First-principles data

Within HSE06@PBE, beta-GaN (at a pressure of 4 GPa) is found to have a theoretical smallest direct gap of 2.921 eV. Measurements on GaN (zincblende, F-43m) at ambient pressure find a band gap of 3.3 eV (0 K).